{"compound": "intermetallic Y₂RhPt₅", "space_group": "Pbam, orthorhombic", "method": "DFT (r2SCAN)", "interband ε2 (3 eV)": 17, "interband ε2 (5 eV)": 12}
{"compound": "Sc4Mg3Zr", "space_group": "P4/mmm", "method": "DFT (r2SCAN)", "interband ε2 (0.5 eV)": 67, "interband ε2 (0.75 eV)": 47, "interband ε2 (1 eV)": 37, "interband ε2 (1.25 eV)": 25, "interband ε2 (1.5 eV)": 20, "interband ε2 (2 eV)": 14}
{"compound": "intermetallic YPdPtIn", "space_group": "P3̄m1, trigonal", "method": "DFT (r2SCAN)", "interband ε2 (3 eV)": 8.6, "interband ε2 (5 eV)": 7.9}
{"compound": "intermetallic La₂PdGa₇", "space_group": "P4̄m2, tetragonal", "method": "DFT (r2SCAN)", "interband ε2 (3 eV)": 15, "interband ε2 (5 eV)": 8.6}
{"compound": "intermetallic Ca₂Ag₃In₂", "space_group": "C2/m, monoclinic", "method": "DFT (r2SCAN)", "interband ε2 (0.5 eV)": 76, "interband ε2 (0.75 eV)": 49, "interband ε2 (1 eV)": 53, "interband ε2 (1.25 eV)": 38, "interband ε2 (1.5 eV)": 23, "interband ε2 (2 eV)": 12}
{"compound": "Y3Ag2Ga4", "space_group": "C2/m", "method": "DFT (r2SCAN)", "interband ε2 (3 eV)": 12, "interband ε2 (5 eV)": 8.9}
{"compound": "Y4CON2", "space_group": "I4/mmm", "method": "DFT (r2SCAN)", "interband ε2 (3 eV)": 5.5, "interband ε2 (5 eV)": 4.5}
{"compound": "intermetallic ZrPd₃In₂", "space_group": "P4/mmm, tetragonal", "method": "DFT (r2SCAN)", "interband ε2 (0.5 eV)": 36, "interband ε2 (0.75 eV)": 25, "interband ε2 (1 eV)": 28, "interband ε2 (1.25 eV)": 33, "interband ε2 (1.5 eV)": 31, "interband ε2 (2 eV)": 13}
{"compound": "S1 Se4 Y5", "space_group": "I4/mmm, tetragonal", "method": "DFT (r2SCAN)", "interband ε2 (0.5 eV)": 27, "interband ε2 (0.75 eV)": 16, "interband ε2 (1 eV)": 22, "interband ε2 (1.25 eV)": 10, "interband ε2 (1.5 eV)": 5.2, "interband ε2 (2 eV)": 2.8}
{"compound": "rhodium palladium germanide RhPdGe", "space_group": "Pnma, orthorhombic", "method": "DFT (r2SCAN)", "interband ε2 (3 eV)": 12, "interband ε2 (5 eV)": 8.0}
{"compound": "chromium nickel phosphide CrNiP", "space_group": "P6̄2m, hexagonal", "method": "DFT (r2SCAN)", "interband ε2 (0.5 eV)": 35, "interband ε2 (0.75 eV)": 31, "interband ε2 (1 eV)": 30, "interband ε2 (1.25 eV)": 31, "interband ε2 (1.5 eV)": 25, "interband ε2 (2 eV)": 17}
{"compound": "intermetallic Cu₄Au₃", "space_group": "Immm, orthorhombic", "method": "DFT (r2SCAN)", "interband ε2 (0.5 eV)": 84, "interband ε2 (0.75 eV)": 33, "interband ε2 (1 eV)": 14, "interband ε2 (1.25 eV)": 6.1, "interband ε2 (1.5 eV)": 3.3, "interband ε2 (2 eV)": 8.2}
{"compound": "intermetallic Sc₂Pt₂CuZn", "space_group": "Ibam, orthorhombic", "method": "DFT (r2SCAN)", "interband ε2 (0.5 eV)": 47, "interband ε2 (0.75 eV)": 43, "interband ε2 (1 eV)": 40, "interband ε2 (1.25 eV)": 29, "interband ε2 (1.5 eV)": 22, "interband ε2 (2 eV)": 20}
{"compound": "palladium copper antimonide Pd₂CuSb", "space_group": "Fm3̄m, cubic", "method": "DFT (r2SCAN)", "interband ε2 (0.5 eV)": 61, "interband ε2 (0.75 eV)": 22, "interband ε2 (1 eV)": 12, "interband ε2 (1.25 eV)": 8.5, "interband ε2 (1.5 eV)": 3.9, "interband ε2 (2 eV)": 9.0}
{"compound": "intermetallic Pd₃AuSn₂", "space_group": "Pmc2₁, orthorhombic", "method": "DFT (r2SCAN)", "interband ε2 (0.5 eV)": 66, "interband ε2 (0.75 eV)": 40, "interband ε2 (1 eV)": 30, "interband ε2 (1.25 eV)": 23, "interband ε2 (1.5 eV)": 18, "interband ε2 (2 eV)": 13}
{"compound": "intermetallic Mg₂Hf₃Ag₂", "space_group": "Cmmm, orthorhombic", "method": "DFT (r2SCAN)", "interband ε2 (0.5 eV)": 80, "interband ε2 (0.75 eV)": 42, "interband ε2 (1 eV)": 38, "interband ε2 (1.25 eV)": 35, "interband ε2 (1.5 eV)": 34, "interband ε2 (2 eV)": 29}
{"compound": "Ca4LaPd5", "space_group": "P4/mmm", "method": "DFT (r2SCAN)", "interband ε2 (0.5 eV)": 30, "interband ε2 (0.75 eV)": 41, "interband ε2 (1 eV)": 47, "interband ε2 (1.25 eV)": 34, "interband ε2 (1.5 eV)": 22, "interband ε2 (2 eV)": 10}
{"compound": "vanadium manganese ruthenium silicide VMnRuSi", "space_group": "F4̄3m, cubic", "method": "DFT (r2SCAN)", "interband ε2 (3 eV)": 23, "interband ε2 (5 eV)": 12}
{"compound": "lanthanum gold germanide LaAu₃Ge", "space_group": "Cm, monoclinic", "method": "DFT (r2SCAN)", "interband ε2 (3 eV)": 8.3, "interband ε2 (5 eV)": 7.7}
{"compound": "scandium zirconium nitride Sc₃Zr₅N₈", "space_group": "R3̄m, rhombohedral", "method": "DFT (r2SCAN)", "interband ε2 (3 eV)": 1.7, "interband ε2 (5 eV)": 5.4}
{"compound": "intermetallic CaLa₂Sn", "space_group": "P4/mmm, tetragonal", "method": "DFT (r2SCAN)", "interband ε2 (0.5 eV)": 55, "interband ε2 (0.75 eV)": 31, "interband ε2 (1 eV)": 29, "interband ε2 (1.25 eV)": 22, "interband ε2 (1.5 eV)": 21, "interband ε2 (2 eV)": 15}
{"compound": "intermetallic Li₃AuHg₂In₃", "space_group": "P6̄2m, hexagonal", "method": "DFT (r2SCAN)", "interband ε2 (3 eV)": 13, "interband ε2 (5 eV)": 3.0}
{"compound": "intermetallic Au₈Zn₃In₂", "space_group": "Cmmm, orthorhombic", "method": "DFT (r2SCAN)", "interband ε2 (3 eV)": 5.8, "interband ε2 (5 eV)": 3.9}
{"compound": "chromium platinum phosphide Cr₂Pt₈P", "space_group": "P4/mmm, tetragonal", "method": "DFT (r2SCAN)", "interband ε2 (3 eV)": 16, "interband ε2 (5 eV)": 7.3}